Calculated properties

With r2SCAN+rVV10, we obtain for Ge-substituted GaN in the zinc blende structure, 6.25% of cation sites, charge-balanced by empty cation sites (2.08% of cation sites) (stress-free, one quasi-random Ga44Ge3N48 cell) a volume per cation site of 22.56 Å3.